Simulation summary

DFT-PBEsol run on Na5ReO6 [C2/m], neutral point defect V_Na (site 2 of 3), calculated in a cell of 36 atoms finished: net spin magnetic moment per cell = 1 μ_B, largest local spin magnetic moment μ_spin = 0.262 μ_B
r²SCAN+rVV10 run on Sc2InAlN4 [Cm], neutral point defect V_Sc (site 2 of 2), calculated in a cell of 32 atoms (remark: doubtful: the moment doesn't fit the electron count, so bands are partly filled on this k-mesh) finished: net spin magnetic moment per cell = 2.726 μ_B, largest local spin magnetic moment μ_spin = 0.412 μ_B
DFT-PBEsol run on LaY3O6 [P3m1], neutral Y vacancy (site 2 of 3), 30-atom cell finished: net spin magnetic moment per cell = 3 μ_B, largest local spin magnetic moment μ_spin = 0.356 μ_B
PBE+D3(BJ) run on β-Si3N4 [P6_3/m], point defect C_N (site 1 of 2), substituted fraction x = 1/16 finished: net spin magnetic moment per cell = 1 μ_B, largest local spin magnetic moment μ_spin = 0.536 μ_B
DFT-PBE run on calcite-type GaBO3, point defect Cd_B, substituted fraction x = 1/8 finished: net spin magnetic moment per cell = 1 μ_B, largest local spin magnetic moment μ_spin = 0.186 μ_B
DFT-PBEsol run on Hf3ZrO8 [Amm2], point defect Sc_Hf (site 1 of 2), substituted fraction x = 1/6 (remark: doubtful: the moment doesn't fit the electron count, so bands are partly filled on this k-mesh) finished: net spin magnetic moment per cell = 0.775 μ_B, largest local spin magnetic moment μ_spin = 0.124 μ_B
DFT-PBEsol run on Sc4SSe3Te2, point defect As_Te in a sheet, substituted fraction x = 1/4 (remark: doubtful) finished: net spin magnetic moment per cell = 0.000 μ_B, largest local spin magnetic moment μ_spin = 0.000 μ_B
DFT-PBE run on ferroelectric LiTaO3, point defect N_O, N doping level: 4.17% finished: net spin magnetic moment per cell = 1 μ_B, largest local spin magnetic moment μ_spin = 0.752 μ_B
DFT-PBE run on cubic SrTiO3 [Pm-3m], neutral point defect V_Sr, calculated in a cell of 35 atoms (remark: doubtful) finished: net spin magnetic moment per cell = 1.997 μ_B
revPBE run on MgZn5O6 [R3], point defect Cu_Zn (site 3 of 3), substituted fraction x = 1/10 finished: net spin magnetic moment per cell = 1 μ_B, largest local spin magnetic moment μ_spin = 0.566 μ_B
WC run on GeSiO4 [C222_1], point defect P_O (site 1 of 2), substituted fraction x = 1/16 finished: net spin magnetic moment per cell = 1 μ_B, largest local spin magnetic moment μ_spin = 0.775 μ_B
DFT-PBEsol run on InGaAl2N4 [Pm], neutral Al vacancy (site 1 of 2), 32-atom cell finished: net spin magnetic moment per cell = 3.001 μ_B, largest local spin magnetic moment μ_spin = 0.448 μ_B
DFT-r2SCAN run on WTe2, neutral point defect W_Te in a sheet, calculated in a cell of 36 atoms finished: net spin magnetic moment per cell = 2 μ_B, largest local spin magnetic moment μ_spin = 1.133 μ_B
PBEsol+D3 run on SbSI [Pnma], Cl substituting for S, 1 in 8 (remark: doubtful: the moment doesn't fit the electron count, so bands are partly filled on this k-mesh) finished: net spin magnetic moment per cell = 0.629 μ_B, largest local spin magnetic moment μ_spin = 0.145 μ_B
DFT (LDA) run on Mg2PCl [P-6m2], point defect O_Cl, substituted fraction x = 1/8 (remark: doubtful) finished: net spin magnetic moment per cell = 0.004 μ_B, largest local spin magnetic moment μ_spin = 0.000 μ_B
DFT-PBEsol run on Ga3Al5N8 [P3m1], point defect Si_Ga (site 1 of 3), Si doping level: 16.7% (remark: doubtful) finished: net spin magnetic moment per cell = 0.156 μ_B, largest local spin magnetic moment μ_spin = 0.042 μ_B
DFT-PBE run on ZnSnS3 [R3c], neutral point defect V_Zn, calculated in a cell of 30 atoms (remark: doubtful) finished: net spin magnetic moment per cell = 1.923 μ_B, largest local spin magnetic moment μ_spin = 0.169 μ_B
DFT (LDA) run on CrGaO3 [R3c], point defect Ge_Ga, Ge doping level: 12.5% finished: net spin magnetic moment per cell = 25 μ_B, largest local spin magnetic moment μ_spin = 3.193 μ_B
DFT-r2SCAN run on SrCaO2 [R-3m], point defect As_O, substituted fraction x = 1/14 finished: net spin magnetic moment per cell = 0.999 μ_B, largest local spin magnetic moment μ_spin = 0.355 μ_B
DFT (LDA) run on kyanite (Al2SiO5), neutral point defect V_Si (site 1 of 2), calculated in a cell of 32 atoms finished: net spin magnetic moment per cell = 4 μ_B
DFT-PBEsol run on Sc3In2N5 [C2/m], Ti substituting for Sc (site 1 of 2), 11.1% Ti (remark: doubtful) finished: net spin magnetic moment per cell = 0.403 μ_B, largest local spin magnetic moment μ_spin = 0.209 μ_B
DFT-PBEsol run on Cd5HgS3Te3 [P3m1], point defect Bi_Te (site 2 of 3), substituted fraction x = 1/9 (remark: doubtful: the moment doesn't fit the electron count, so bands are partly filled on this k-mesh) finished: net spin magnetic moment per cell = 0.620 μ_B, largest local spin magnetic moment μ_spin = 0.102 μ_B
WC run on ZrSiO4 [F-43m], neutral point defect V_Si, calculated in a cell of 24 atoms finished: net spin magnetic moment per cell = 2 μ_B, largest local spin magnetic moment μ_spin = 0.304 μ_B
revPBE run on HfSiC2 [P3m1], neutral Hf vacancy (site 1 of 3), 36-atom cell (remark: doubtful: the moment doesn't fit the electron count, so bands are partly filled on this k-mesh) finished: net spin magnetic moment per cell = 1.75 μ_B, largest local spin magnetic moment μ_spin = 0.239 μ_B
rev-vdW-DF2 run on NiGa2S4 [C2/m], neutral point defect V_S (4-fold site), calculated in a cell of 28 atoms (remark: doubtful) finished: net spin magnetic moment per cell = 0.217 μ_B, largest local spin magnetic moment μ_spin = 1.061 μ_B
DFT-PBE run on Hf3Si3N8 [R3], point defect Ge_N (next to 2 Si), substituted fraction x = 1/16 finished: net spin magnetic moment per cell = 1 μ_B, largest local spin magnetic moment μ_spin = 0.127 μ_B
DFT (LDA) run on GeBiSbTe4, point defect Ga_Ge in a sheet, substituted fraction x = 1/4 (remark: doubtful) finished: net spin magnetic moment per cell = 0.000 μ_B, largest local spin magnetic moment μ_spin = 0.000 μ_B
DFT-r2SCAN run on HfSn3O8 [Pmmm], point defect Fe_Sn (site 2 of 3), substituted fraction x = 1/6 (remark: doubtful: the moment doesn't fit the electron count, so bands are partly filled on this k-mesh) finished: net spin magnetic moment per cell = 2.667 μ_B, largest local spin magnetic moment μ_spin = 2.532 μ_B
DFT-PBEsol run on NaZnAs [P4/nmm], neutral point defect Na_As, 24-atom simulation cell, +2.25% equibiaxial strain parallel to (001) (remark: doubtful) finished: net spin magnetic moment per cell = 0.149 μ_B, largest local spin magnetic moment μ_spin = 0.008 μ_B
DFT-PBE run on CdZnO2 [R3m], Ag substituting for Cd, 1 in 7 finished: net spin magnetic moment per cell = 1.073 μ_B, largest local spin magnetic moment μ_spin = 0.267 μ_B
DFT-PBE run on KBiS2 [R-3m], neutral Bi vacancy, 28-atom cell finished: net spin magnetic moment per cell = 3 μ_B, largest local spin magnetic moment μ_spin = 0.134 μ_B
LAK run on SiO2 [P2_1], point defect Sb_Si (site 2 of 2), substituted fraction x = 1/12 finished: net spin magnetic moment per cell = 1 μ_B, largest local spin magnetic moment μ_spin = 0.228 μ_B